Computed values

With PBEsol, we obtain for neutral Pt on the Ca site in CaPt2Ga2 in P4/nmm, #129 (supercell size: 30 atoms) a density of states N(E) averaged over approximately EF ± 0.4 eV of 0.385 states/eV per atom. With r2SCAN+SOC, we obtain for Al substituting for Si in Mg2Pd3Si in R-3m (1 in 4) a density of states N(E) averaged over approximately EF ± 0.4 eV of 0.270 states/eV per atom. With r2SCAN-L, we obtain for a Ru substitutional on Nb in 2H-niobium disulfide (substituted fraction x = 1/8) a density of states N(E) averaged over approximately EF ± 0.4 eV of 0.441 states/eV per atom. Calculations on VCo7 in P-6m2, #187 with r2SCAN (remark: doubtful) yield a density of states N(E) averaged over approximately EF ± 0.4 eV of 0.825 states/eV per atom, a DOS spin polarization near EF of -62.17 % and a maximum site-projected spin moment of 1.898 μ_B. Calculations on a neutral missing Zr atom in Hf2Zr2NbS10 in P-3m1, #164 (supercell size: 45 atoms) with HSE06+D3(BJ) (remark: doubtful: the cells may differ in a second way, such as a distortion that only some of them made, so their differences needn't come from the stated change) yield a density of states N(E) averaged over approximately EF ± 0.4 eV of 0.050 states/eV per atom. Calculations on a Sb substitutional on Ta in C15 Laves phase TaV2 (substituted fraction x = 1/8) with TM yield a density of states N(E) averaged over approximately EF ± 0.4 eV of 1.215 states/eV per atom. With BEEF-vdW, we obtain for Sc3AlO in Pmmm, #47 a density of states N(E) averaged over approximately EF ± 0.4 eV of 0.629 states/eV per atom. Calculations on a Ga substitutional on Si (site 3 of 5) in Ge2Si5C in P3m1, #156 (substituted fraction x = 1/20) with vdW-DF-cx yield a density of states N(E) averaged over approximately EF ± 0.4 eV of 0.113 states/eV per atom. Calculations on a neutral missing Ni atom (site 4 of 4) in Sc3Ni7P4 in C2/m, #12 (supercell size: 28 atoms) with r2SCAN+rVV10 yield a density of states N(E) averaged over approximately EF ± 0.4 eV of 0.574 states/eV per atom. Calculations on a neutral W-on-Ti antisite (site 2 of 2) in Ti2TaW2N5 in P3m1 (40-atom cell) with HSE06 yield a density of states N(E) averaged over approximately EF ± 0.4 eV of 0.269 states/eV per atom. With r2SCAN, we obtain for a neutral missing Zn atom in ScHfRhZn in F-43m, #216 (supercell size: 32 atoms) a density of states N(E) averaged over approximately EF ± 0.4 eV of 0.616 states/eV per atom. Calculations on ScPd14Zn in P4/mmm, #123 with LDA yield a density of states N(E) averaged over approximately EF ± 0.4 eV of 1.107 states/eV per atom. Calculations on an As substitutional on N in Ti3ZnN in P63/mmc, #194 (substituted fraction x = 1/6) with r2SCAN yield a density of states N(E) averaged over approximately EF ± 0.4 eV of 0.530 states/eV per atom. With r2SCAN, we obtain for K3ZrTa2O9 in P-3m1 a density of states N(E) averaged over approximately EF ± 0.4 eV of 0.399 states/eV per atom. With HISS, we obtain for Cu3AsS4 in P-43m, #215 a density of states N(E) averaged over approximately EF ± 0.4 eV of 0.026 states/eV per atom. Calculations on Be substituting for Ge in Cu2GeS3 in Imm2 (1 in 5) with SG4 yield a density of states N(E) averaged over approximately EF ± 0.4 eV of 0.309 states/eV per atom.